Calculated properties

Within RS-DDH, tetragonal Ga5NP4 (space group I-4) (lattice fixed to that of Al5NP4) is found to have a calculated smallest direct gap of 2.225 eV.